First-principles data

1. Sc₂TiN₂ (Immm, no. 71): r2SCAN volume 13.0 Å³/atom
2. Pb₄SnSe₃Te₂ (R3m, no. 160): PET-OMAD-S (machine-learned potential) volume 29.9 Å³/atom
3. TiNbRu₃Ga (Amm2, no. 38), -3% axial strain in the [001] direction: r2SCAN volume 14.4 Å³/atom
4. LaNi₂Ge (R3̄m, no. 166): rev-vdW-DF2 volume 18.0 Å³/atom